Simulation summary

Calculations on Ge2IrPdY (I-4m2, tetragonal) with r²SCAN yield a shear modulus of 41.8 GPa, a Young's modulus of 114 GPa, a Poisson ratio of 0.36, a density of 9.92 g/cm³, a hydrostatic bulk modulus of 137 GPa and a universal anisotropy index of 1.0. With r²SCAN, we obtain for Cu2InGaO4 (P-3m1) a shear modulus of 46.8 GPa, a Young's modulus of 127 GPa, a Poisson ratio of 0.36, a density of 6.36 g/cm³, a hydrostatic bulk modulus of 143 GPa and a universal anisotropy index of 2.2. Calculations on MoO12Te3Y2 (Pnma, orthorhombic) with r2SCAN+rVV10 yield a shear modulus of 43.4 GPa, a Young's modulus of 107 GPa, a Poisson ratio of 0.23, a density of 5.64 g/cm³, a hydrostatic bulk modulus of 58.9 GPa and a universal anisotropy index of 0.89. Calculations on CS3Zr3 (P21/m, monoclinic) with r²SCAN yield a shear modulus of 67.6 GPa, a Young's modulus of 163 GPa, a Poisson ratio of 0.21, a density of 4.94 g/cm³, a hydrostatic bulk modulus of 91.1 GPa and a universal anisotropy index of 0.28. With r²SCAN, we obtain for Nb4Ni5Sn5 (I-4) a shear modulus of 71.3 GPa, a Young's modulus of 182 GPa, a Poisson ratio of 0.28, a density of 8.02 g/cm³, a hydrostatic bulk modulus of 138 GPa and a universal anisotropy index of 0.01. With r2SCAN+rVV10, we obtain for ordered Rb1.5K0.5AuAs (Pm, monoclinic) a shear modulus of 10.0 GPa, a Young's modulus of 26.2 GPa, a Poisson ratio of 0.31, a density of 5.61 g/cm³, a hydrostatic bulk modulus of 22.3 GPa and a universal anisotropy index of 2.0. Calculations on As2Na2Si (Ibam, orthorhombic) with r²SCAN yield a shear modulus of 11.5 GPa, a Young's modulus of 30.6 GPa, a Poisson ratio of 0.33, a density of 3.11 g/cm³, a hydrostatic bulk modulus of 29.8 GPa and a universal anisotropy index of 2.6. With r²SCAN, we obtain for BaCa2In6O12 (P-6, hexagonal) a shear modulus of 66.8 GPa, a Young's modulus of 174 GPa, a Poisson ratio of 0.31, a density of 6.60 g/cm³, a hydrostatic bulk modulus of 149 GPa and a universal anisotropy index of 0.15. Calculations on Ba12Au6Sb (Im-3) with r²SCAN yield a shear modulus of 6.8 GPa, a Young's modulus of 18.1 GPa, a Poisson ratio of 0.33, a density of 6.32 g/cm³, a hydrostatic bulk modulus of 17.8 GPa and a universal anisotropy index of 0.75. With r2SCAN+rVV10, we obtain for C13H13N3OS (P21, monoclinic) a shear modulus of 5.3 GPa, a Young's modulus of 14.4 GPa, a Poisson ratio of 0.36, a density of 1.50 g/cm³, a hydrostatic bulk modulus of 16.9 GPa and a universal anisotropy index of 7.6. With r²SCAN, we obtain for YMnRuGe2 (I-4m2) a shear modulus of 68.7 GPa, a Young's modulus of 174 GPa, a Poisson ratio of 0.27, a density of 7.45 g/cm³, a hydrostatic bulk modulus of 126 GPa and a universal anisotropy index of 0.15. With r2SCAN+U, we obtain for Ba3FeO6Rh (R-3c, rhombohedral) a shear modulus of 52.6 GPa, a Young's modulus of 137 GPa, a Poisson ratio of 0.30, a density of 6.69 g/cm³, a hydrostatic bulk modulus of 117 GPa and a universal anisotropy index of 0.46. With r²SCAN, we obtain for In7Pt2Sc (I4/mmm, tetragonal) a shear modulus of 35.2 GPa, a Young's modulus of 92.9 GPa, a Poisson ratio of 0.32, a density of 9.29 g/cm³, a hydrostatic bulk modulus of 86.6 GPa and a universal anisotropy index of 0.09. Calculations on Bi2Pd (Fm-3m, cubic) with r2SCAN+rVV10 yield a shear modulus of 23.2 GPa, a Young's modulus of 63.9 GPa, a Poisson ratio of 0.38, a density of 11.2 g/cm³, a hydrostatic bulk modulus of 86.7 GPa and a universal anisotropy index of 0.77. In the lab, Bi2Pd (froodite, C2/m) shows a density of 11.5 g/cm³ (synthetic, measured). With r2SCAN+rVV10, we obtain for F2O2W (Cmcm, orthorhombic) a shear modulus of 41.0 GPa, a Young's modulus of 98.3 GPa, a Poisson ratio of 0.20, a density of 6.78 g/cm³, a hydrostatic bulk modulus of 36.3 GPa and a universal anisotropy index of 2.2. With r²SCAN, we obtain for CoNi2Zn3 (Cmmm, orthorhombic) a shear modulus of 66.2 GPa, a Young's modulus of 174 GPa, a Poisson ratio of 0.32, a density of 8.76 g/cm³, a hydrostatic bulk modulus of 157 GPa and a universal anisotropy index of 3.0. With r2SCAN+rVV10, we obtain for AlAuSr2 (R3m, rhombohedral) a shear modulus of 10.4 GPa, a Young's modulus of 27.2 GPa, a Poisson ratio of 0.31, a density of 4.72 g/cm³, a hydrostatic bulk modulus of 20.9 GPa and a universal anisotropy index of 2.1. Calculations on PdSbSi (P21/c, monoclinic) with r²SCAN yield a shear modulus of 56.0 GPa, a Young's modulus of 144 GPa, a Poisson ratio of 0.28, a density of 7.24 g/cm³, a hydrostatic bulk modulus of 107 GPa and a universal anisotropy index of 1.5. With r²SCAN, we obtain for CoIr3Si4Zr2 (P-4m2, tetragonal) a shear modulus of 63.0 GPa, a Young's modulus of 172 GPa, a Poisson ratio of 0.37, a density of 10.1 g/cm³, a hydrostatic bulk modulus of 212 GPa and a universal anisotropy index of 0.49. With r2SCAN+rVV10, we obtain for TeSe2 (R-3m) a shear modulus of 17.0 GPa, a Young's modulus of 42.9 GPa, a Poisson ratio of 0.26, a density of 5.71 g/cm³, a hydrostatic bulk modulus of 26.8 GPa and a universal anisotropy index of 2.1. With r2SCAN+rVV10, we obtain for La6SiP2Te3 (C2/m) a shear modulus of 37.0 GPa, a Young's modulus of 93.3 GPa, a Poisson ratio of 0.26, a density of 5.81 g/cm³, a hydrostatic bulk modulus of 65.5 GPa and a universal anisotropy index of 1.5. With r²SCAN, we obtain for Mg3Rh3Si8 (F-43m) a shear modulus of 52.4 GPa, a Young's modulus of 138 GPa, a Poisson ratio of 0.32, a density of 4.47 g/cm³, a hydrostatic bulk modulus of 125 GPa and a universal anisotropy index of 0.09. With r²SCAN, we obtain for Ge3OZr5 (P63/mcm, hexagonal) a shear modulus of 93.2 GPa, a Young's modulus of 232 GPa, a Poisson ratio of 0.24, a density of 7.35 g/cm³, a hydrostatic bulk modulus of 151 GPa and a universal anisotropy index of 0.04. Calculations on K2HgCl4·H2O (Pbam, orthorhombic) with r²SCAN yield a shear modulus of 8.5 GPa, a Young's modulus of 22.1 GPa, a Poisson ratio of 0.30, a density of 3.41 g/cm³, a hydrostatic bulk modulus of 18.1 GPa and a universal anisotropy index of 0.14. Calculations on La6Ti3S14 (P3) with r²SCAN yield a shear modulus of 28.7 GPa, a Young's modulus of 74.7 GPa, a Poisson ratio of 0.30, a density of 4.31 g/cm³, a hydrostatic bulk modulus of 62.5 GPa and a universal anisotropy index of 0.38. With r²SCAN, we obtain for CuGaMnSe3 (Cm, monoclinic) a shear modulus of 23.1 GPa, a Young's modulus of 61.8 GPa, a Poisson ratio of 0.33, a density of 5.15 g/cm³, a hydrostatic bulk modulus of 62.4 GPa and a universal anisotropy index of 0.85. With r2SCAN+rVV10, we obtain for AgGaTeS (Cc) a shear modulus of 18.1 GPa, a Young's modulus of 49.1 GPa, a Poisson ratio of 0.36, a density of 5.53 g/cm³, a hydrostatic bulk modulus of 57.9 GPa and a universal anisotropy index of 1.0. Calculations on Ag4RhY5 (P4/mmm, tetragonal) with r²SCAN yield a shear modulus of 28.9 GPa, a Young's modulus of 77.3 GPa, a Poisson ratio of 0.34, a density of 7.07 g/cm³, a hydrostatic bulk modulus of 79.0 GPa and a universal anisotropy index of 0.02. With r²SCAN, we obtain for Sc2Ir12B7 (P-6) a shear modulus of 68.6 GPa, a Young's modulus of 191 GPa, a Poisson ratio of 0.39, a density of 15.8 g/cm³, a hydrostatic bulk modulus of 285 GPa and a universal anisotropy index of 3.9. Calculations on ZrRh2Pd (P4/mmm) with r²SCAN yield a shear modulus of 103 GPa, a Young's modulus of 266 GPa, a Poisson ratio of 0.29, a density of 10.9 g/cm³, a hydrostatic bulk modulus of 215 GPa and a universal anisotropy index of 0.41. With r²SCAN, we obtain for AlAuGaTi (Pmmm, orthorhombic) a shear modulus of 62.6 GPa, a Young's modulus of 163 GPa, a Poisson ratio of 0.30, a density of 8.99 g/cm³, a hydrostatic bulk modulus of 134 GPa and a universal anisotropy index of 0.13. Calculations on SbTe (Imm2) with r2SCAN+rVV10 yield a shear modulus of 13.0 GPa, a Young's modulus of 33.8 GPa, a Poisson ratio of 0.30, a density of 6.15 g/cm³, a hydrostatic bulk modulus of 25.3 GPa and a universal anisotropy index of 11.